Computed values

Task: estimate the AM05 result for Ag5CoSn2 (space group R3m).
Answer: net magnetization 0.12 Bohr magnetons per atom

Q: What does PBEsol give for cuprite Cu2O ([110], [001] shear strain component = +4.5%)?
A: The m_h* (harmonic average over directions) is 0.338 m_e, the energy relative to the unstrained structure is 0.327 meV atom⁻¹ and the shearing stress is 0.206 GPa.
When unstrained Cu2O (Pn-3m) is measured, the hole mass is 0.58 m_e (cyclotron resonance).

Q: What does rigid-ion Morse (force field) give for Sr4ZnO5 (space group I4)?
A: The cell volume per atom is 15.6 A^3/atom.

Task: estimate the PBEsol result for YSc6InN8 (space group C2/m) ((001) in-plane biaxial strain of +3%).
Answer: calculated electronic band gap 0.32 eV

Q: What does v2-sregTM give for SrVF6 (space group R-3m)?
A: The net magnetization is 0.12 Bohr magnetons per atom.

Task: estimate the HSE06 result for La3O (space group P6322).
Answer: lowest ω_opt(Γ) (< 0 if imaginary) 50.48 cm^-1

Task: estimate the CHGNet 0.3.0 (machine-learned potential) result for CsInI3 (space group R-3) ((0001) in-plane biaxial strain of -0.75%).
Answer: energy relative to the unstrained structure 0.092 meV atom⁻¹ and average in-plane stress (σ_xx + σ_yy)/2 (tensile > 0) -0.044 GPa

Task: estimate the r2SCAN result for Ti3Ni4Ge4 (space group Immm) ((001) in-plane biaxial strain of -1%).
Answer: lattice parameter a 3.740 Å, lattice constant b 6.370 Å, length of lattice vector c 12.49 Å, ρ_calc 7.469 g/cm3, mean distance to the closest neighbouring atom 2.417 Å and shortest Ti nearest-neighbour distance 2.659 Å

Q: What does r2SCAN give for Rb2SnClBr5 (space group I4mm) (remark: doubtful)?
A: The m_h* (harmonic average over directions) is 1.152 m_e.

Q: What does PBEsol+DMFT give for Ti6Co5Ni (space group Immm)?
A: The calculated electronic band gap is 0.00 eV.

Q: What does BEEF-vdW give for PtSn2 (space group I4/mcm) (remark: doubtful: it includes the strain energy of another functional's geometry)?
A: The heat of formation is -0.27 eV per atom.

Task: estimate the HSE06+D3 result for S (space group P3221) (+3% biaxial strain in the (11-20) plane).
Answer: (11-20) out-of-plane strain -1.478 %